Computed values

| compound | system | method | remark | optical m* for p-type carriers [m_e] | intraband plasma frequency [eV] |
|---|---|---|---|---|---|
| Sb-doped 2H-MoTe2 (P63/mmc) with 1% of Te sites substituted (2.6×10²⁰ cm⁻³) | bulk layered structure, periodically repeated neutral impurities, r2SCAN+rVV10 lattice of the pure host, spin-orbit coupling not included | r²SCAN on r²SCAN+rVV10 geometries | the same calculation in HSE06 missed its lab check; the mass is rough, as the band is strongly mixed; the sampled k-points may miss some valleys | 1.34 | 0.517 |
| F-43m phase of BAs with C-for-As substitution at 3.12% of the As positions (doping level 1.1×10²¹ cm⁻³) | periodic neutral impurities, r2SCAN lattice of the undoped host, spin-orbit coupling neglected | LAK on r²SCAN geometries | the same calculation in HSE06 missed its lab check | 0.362 | 2.08 |
| F-43m phase of GaAs with Sn-for-As substitution at 6.25% of the As positions (doping level 1.4×10²¹ cm⁻³) | periodic neutral impurities, r2SCAN lattice of the undoped host, spin-orbit coupling neglected | LAK on r²SCAN geometries | the same calculation in HSE06 missed its lab check; the mass is rough, as the band is strongly mixed | 0.442 | 2.07 |
| C-doped AlAs (F-43m, 3.4×10²⁰ cm⁻³, 1.56% of As sites substituted) | periodic neutral impurities, r2SCAN lattice of the undoped host, spin-orbit coupling neglected | TASK on r²SCAN geometries | the same calculation in HSE06 missed its lab check | 0.549 | 0.926 |
| Nb-doped 2H-MoS2 (P63/mmc) with 3.12% of Mo sites substituted (5.8×10²⁰ cm⁻³) | bulk layered structure, periodically repeated neutral impurities, r2SCAN+rVV10 lattice of the pure host, spin-orbit coupling not included | LAK on r²SCAN+rVV10 geometries | the same calculation in HSE06 missed its lab check | 0.854 | 0.965 |